crystal, case, method, remark, stable charge state at the VBM of amorphous InGaZn4O7 [e], defect charge state with the Fermi level at the conduction band edge of amorphous InGaZn4O7 [e]
interstitial O near the interface of amorphous HfO2 on amorphous InGaZn4O7, "1.6 Å into the amorphous HfO2 from interface 2, bonded to 1 O at charge +2, bonded to 1 Hf + 1 In + 2 Zn at charge -2", HSE, one site in one model; shallow levels aren't counted; the defect moves or rebonds away from this site; its depth differs with its charge, 2, -2